First-principles data

[rev-vdW-DF2//r²SCAN+rVV10] Ru(10-10) with 6.5 Cl/nm² on the terrace, etch step *RuO3 + *Cl → RuO3Cl(g) (the Ru is an adatom, and takes Cl from the terrace), in-plane supercell area: 0.92 nm2 (remark: not checked against measurements; its electronic state is in doubt; r2SCAN+rVV10's magnetism here may be an artefact): reaction energy (to the adsorbed products, before desorption) = -0.52 eV, reaction energy (to the adsorbed product in its lowest form found) = -0.77 eV